Calculated properties

Crystal & Symmetry & System & Method & Remark & Result \\
\hline
amorphous SiO2 on amorphous InGaZnO4 & - & In atom (bonded to 5 O at 1.98 to 2.24 Å; 2.9 Å from the defect's centre; 0.2 Å into the amorphous SiO2 from the interface) at an O vacancy with added H (charge +1; 0.4 Å into the amorphous SiO2 from the interface) in a stack & HSE06 & one small model of the interface & ground-state intrinsic atomic orbital (IAO) charge on the indium atom 1.28 e \\
bare cubic TaN(100), distorted & - & surface Ta atom (bonded to 5 N, and to Xe of the adsorbate; 0.7 Å below the adsorbate-free surface's top heavy atom) beside reacted XeF2 (split into Xe (on Ta) and 2 × F (on Ta)), coverage 0.65 per nm² & PBEsol ΔSCF on r²SCAN+rVV10 geometries & its lab check passed, but had no case like this; the thin slab distorts; the surface is metastable, as it has a lower form; the slab is probably too thin, so it may be 0.4 eV off; other products may be lower & tantalum 4f7/2 core-electron binding energy shift (ΔCEBE) from the same level in the substrate -0.07 eV \\
GaMe2(OiPr) adsorbed on bare Cu(111) & - & non-dissociative adsorption, θ = 0.67 nm⁻² & rev-vdW-DF2 & the same calculation in r2SCAN+rVV10 missed its lab check; counts from the monomer, though the vapour can be largely dimers & adsorbate binding energy Eb (more negative = stronger binding) -1.25 eV \\
α-Ga2O3 & R-3c & interstitial Co & DD-RSH-CAM & a lower state may be missing; a further charge may be stable; this method missed its lab check & lowest stable net charge 0.00 e \\
beta-Si3N4 & - & C_Si-V_N associate, charge 0, spin 1/2, on the N site with 3 Si at a mean 1.73 Å, about Cs symmetry, nucleus: Si with 3 N at 1.76 to 1.79 Å, 3.34 Å from the atom with the most spin & HSE06 & - & Voronoi spin population of the atom 0.013 electrons; PAW-sphere s spin population of the atom 0.002 electrons; integrated p spin density inside the atomic PAW sphere 0.003 electrons; d contribution to the site's PAW-sphere spin magnetisation 0.001 electrons \\
COOH* → CO2* + H* step on the Si-terminated PtSi(011) slab (axes b < a < c) & - & - & rev-vdW-DF2 & - & O-H bond length in the transition state (breaking bond) 1.28 Å; absolute value of the transition-state imaginary frequency, frozen slab 1420 cm⁻¹; q_Bader(ads) at the TS -0.72 e; change in forward activation energy on including zero-point energy -0.17 eV \\
a-HfO2 between two TiN(001) contacts & - & Ti atom (bonded to 6 N at 2.09 to 2.13 Å; 4.2 Å into the electrode from the electrode's outer plane) in a stack & r²SCAN ΔSCF & atoms' shifts narrowly missed their lab check; one small model of the interface; the stack has a lower, rebuilt form & Ti 2p3/2 BE (vs. EF, calibrated to one measured line) 455.17 eV; ΔBE (Ti 2p, vs. electrode-interior mean) -0.01 eV \\
rutile TiO2 with 2 Ti replaced by Al and 1 oxygen vacancy in a supercell of 8 formula units & - & most stable configuration found, (101)-oriented film, -2% in-plane biaxial strain, P1 symmetry, axes of the ideal rutile cell & PBEsol on r²SCAN+rVV10 geometries & not checked against measurements & average aluminum Born charge along a 3.46 e; average Z*bb(Al) 3.42 e; Born effective charge along c averaged over all Al ions 3.48 e; average titanium Born charge along a 5.37 e; average Z*bb(Ti) 5.31 e; Born effective charge along c averaged over all Ti ions 6.38 e \\
surface reaction SiI2N(C(CH3)(NCH3))(CH3)(ads) → Me-amd(ads) + SiI2(ads) on CoSi2(111) (Si termination) & - & Me-amd: N,N'-dimethylacetamidinate & RPBE//rev-vdW-DF2 & - & transition-state energy relative to the adsorbed reactant 0.72 eV \\
AlN(10-10), with one OH on each top Al and one H on each top N, after replacing 1.1 OH per nm² by Cl & - & in-plane supercell area: 0.93 nm2 & rev-vdW-DF2//r²SCAN+rVV10 & the starting surface has a lower form & ΔE_vac vs. the unmodified surface (referenced to the potential deep in the slab) 0.33 eV \\
gas-phase reaction SnH3(iBu) → SnH4 + Me2C=CH2 & - & - & ωB97M-V//PBE0-D3(BJ) & not checked against measurements & one-step enthalpic barrier at 298 K 310.0 kJ mol⁻¹; Gibbs free energy of activation at 298 K and 1 bar (one step) 314 kJ mol⁻¹; Gibbs free energy of activation at 500 K and 1 bar (one step) 315 kJ mol⁻¹; Gibbs free energy of activation at 700 K and 1 bar (one step) 316 kJ mol⁻¹ \\
Zr-O bond scission by aqueous HF2⁻ in Zr(OH)3-OSi(OH)3 (a model cluster for Zr silicate) & - & microsolvated by 3 extra waters, 1 mol/L etchant, metal binds the entering ligand first & PBE0-D3(BJ)/SMD//B3LYP-D4 & this method missed its lab check; includes the metal's uptake of water; the metal may hold too few waters; forms with a further bridge, which can be much lower, were left out & ΔG of INT3 vs. separated reactants (bond intact, new ligand other than H2O on the metal, 25 °C) -63.5 kJ mol⁻¹; Gibbs free energy of the fourth transition state (Zr-O bond cleavage) relative to the separated reactants at 25 °C -46.3 kJ mol⁻¹; product-complex free energy at 25 °C, referenced to the free reactants -69.5 kJ mol⁻¹ \\